Formula & Symmetry & Functional & Remark & Result \\
\hline
ZnBe$_4$Te$_5$ & C2 & r2SCAN+rVV10 & - & crystal density 5.23 g cm⁻³; formation energy with respect to competing phases 9 meV/atom; E$_{coh}$ 3.44 eV/atom \\
Cr$_2$Nb$_3$WO$_{12}$ & I4$_1$md & r2SCAN+U & the magnetic order is undecided & net magnetization 0.50 μB/atom \\
SrFeO(BO$_3$) & Pnma & r2SCAN+U+rVV10 & - & volume per atom 11.7 A^3/atom \\
Li3CoFeS4 & P1 & derived from the RPA on formation and cohesion (on r2SCAN's orbitals) & - & gravimetric heat of formation (RPA, exothermic positive) 3.125 kJ/g \\
NbWCN & Pmm2 & r²SCAN & - & net magnetization 0.00 μB/atom \\
Mn4Si3 & Cmcm & r²SCAN & the magnetic order is undecided & net magnetization 0.17 μB/atom \\
SnGeO$_4$ & Cmcm & r2SCAN+rVV10 & - & formation energy -1.79 eV/atom \\
ZrZnBi2 & Cmc21 & r2SCAN+rVV10 & - & formation energy -0.26 eV/atom \\